Formula	System	Method	Remark	Result
clean NiAl(110)	surface Al atom (bonded to 6 Ni and 4 Al, and to F of the adsorbate; 0.1 Å above the adsorbate-free surface's top heavy atom) beside reacted WF6 (split into F5W (on Al and Ni) and F (on Al)), adsorbed at a surface density of 1.08 × 10¹⁴ per cm²	RPBE ΔSCF on r2SCAN+rVV10 geometries	its lab check passed, but had no case like this; its calibration, in a metal, may not carry over; other products may be lower	aluminum 2p3/2 electron binding energy below the Fermi level after calibration against a single experimental peak 72.88 eV
single H2O inserted into amorphous In-Ga-Zn oxide (3:1:2 cation ratio) as an intact molecule or an OH pair	Fermi level at the conduction band minimum, against water vapour	HISS	a learned potential made the glass; not checked against measurements, and a related check on crystals missed; without dispersion	standard deviation over sites beside voids of the formation energy (charge 0, as two hydroxyls) 0.58 eV; standard deviation over sites beside voids of the formation energy (charge 0, as a whole molecule) 0.22 eV